DFT results

Na2NiSnO4 (P2/m) by Boltzmann equation in r²SCAN+U (remark: without scattering by spins) → lattice thermal conductivity anisotropy κ_max/κ_min at 300 K (r2SCAN+U, BTE) 2.26, minimum over directions of the lattice thermal conductivity κ_l at 300 K from Boltzmann transport using r2SCAN with a Hubbard U correction 5.70 W m⁻¹ K⁻¹, average lattice thermal conductivity at 300 K (r2SCAN+U) 9.37 W m⁻¹ K⁻¹
SeS (P3221) by r²SCAN+D4 → ρ 3.49 g/cm³, E_compound − E_competing phases 52 meV/atom; vs experiment: SeS (phase not stated): density = 3.056 g/cm³ (273 K)
Zn2GeSiN4 (P21) by DFT-r2SCAN → max. principal κ_L (300 K, BTE, r2SCAN) 53.07 W m⁻¹ K⁻¹
(110) ScHfAu4 surface (P4/mmm) by DFT-r2SCAN → electron work function 4.45 eV
(110) cubic perovskite SrTaO3 surface (Pm-3m) by DFT-r2SCAN → γ_surf 1.09 J m⁻²
HgV2O6 (Pbcn) by r²SCAN+U → B_0 126 GPa
HfW2O8 (C2/c) by DFT-r2SCAN → ρ 6.46 g/cm³, E_compound − E_competing phases 43 meV/atom, cohesive energy E_c 6.77 eV/atom
LaAgOTe (P4/nmm) by DFT-r2SCAN → V/N 22.4 A^3/atom
(113) Ac2Rh3PdGe4 surface (P-4m2) by DFT-r2SCAN → γ_surf 1.09 J m⁻²
(111) Sn4Sb surface (C2/m) by DFT-r2SCAN → electron work function 4.28 eV
Hf2Ti3GeO12 (Pc) by Boltzmann equation in r²SCAN → proportion of κ_L due to wave-like phonon tunnelling at 300 K (Boltzmann equation, r2SCAN) 31.00 %, κ_ph anisotropy ratio (max/min, 300 K, r2SCAN-BTE) 1.62, lowest principal lattice thermal conductivity at 300 K from the phonon Boltzmann equation with r2SCAN force constants 2.10 W m⁻¹ K⁻¹, mean relative phonon linewidth at 300 K (r2SCAN) 2.5 %, orientationally averaged κ_lat at 300 K from r2SCAN 2.64 W m⁻¹ K⁻¹
ZnAlAsSe (Pmm2) by r²SCAN+rVV10 → ρ 4.52 g/cm³, cohesive energy E_c 3.48 eV/atom
(110) K3TaNb2O6(BO3)2 surface (Cm) by DFT-r2SCAN → γ_surf 1.13 J m⁻²
K5Ba3O3 (P4/nmm) by DFT-r2SCAN → formation energy from the elements -1.45 eV/atom
KTaN2 (I-42d) by SCAN → magnetization M 0.00 Bohr magnetons per atom
Zn6Mn5Ge3N14 (P3) by DFT-r2SCAN → computed energy gap 0.25 eV